DFT results

| Crystal | Symmetry | System | Theory | Calculated band gap [eV] |
|---|---|---|---|---|
| CGe2Si5 | #121 | - | HISS | 1.04 |
| Rh2Ga2Sn | #164 | - | MS-PBEl | 0.00 |
| CoSnSi | P21/m | - | HISS | 0.00 |
| B2 AuMg | #221 | (001)-plane biaxial strain: +2.25%, cell clamped out of plane | HSE12+SOC | 0.00 |